First-principles data

Formula & Symmetry & Functional & Remark & Result \\
\hline
Hf4CdC2As & P-6m2 & DFT (LDA) & doubtful: it includes the strain energy of another functional's geometry & formation energy per atom -0.8 eV atom⁻¹ \\
InB6As7 & R3 & PBEsol+D3 & - & electron band mass 0.32 m_0 \\